Simulation summary

loss of one Cl atom from adsorbed RuCl2(CO)3 to the Ru(0001) surface, leaving RuCl(CO)3* and Cl*, at a zinc precoverage of 15.7 atoms per nm², 1.02 nm² cell
functional: rev-vdW-DF2
length of the breaking Ru-Cl bond in the transition state: 3.09 Å
imaginary frequency of the transition state (magnitude, rigid slab): 52 cm⁻¹
net charge on the adsorbate at the saddle point (Bader partitioning): -1.15 e
E_ZPE(TS) − E_ZPE(IS): -0.04 eV